DFT results

[HSE06 hybrid DFT] Co₄Al₃Ti (Im-3m): bulk modulus = 205 GPa
[PET-MAD-S 1.6 (machine-learned potential)] Al₂Ga₃N₂As₃ (I-4m2): heat of formation = -0.42 eV atom⁻¹